First-principles data

Formula; Space group; Case; Theory; Result
LiNi3B2; P6222; -; DFT (r2SCAN); formation enthalpy -0.35 eV atom⁻¹
KMn2PS; Cmcm; -; r²SCAN+rVV10; "density 3.31 g/cc; atomisation energy per atom 3.86 eV atom⁻¹"
Ba3BiMnF5; P4/nmm; -; r²SCAN+U; "largest atomic magnetic moment 4.47 Bohr magnetons; saturation magnetic polarisation J_s 0.00 T; ferromagnetic stabilization energy relative to the lowest competing magnetic order -212 meV per magnetic atom"
Na2ZnGeO4; Pc; spin-restricted; DFT (r2SCAN); formation enthalpy -1.89 eV atom⁻¹